Simulation summary

| formula | symmetry | system | method | frequency of the lowest Γ-point optical mode (negative values denote imaginary frequencies) [cm-1] |
|---|---|---|---|---|
| FePtPdNi intermetallic | P2/m | - | EAM (force field) | 32.48 |
| Ga₃Al₃As₅Sb | P3m1 | -2% biaxial strain in the (0001) plane | DFT (PBEsol) | 35.14 |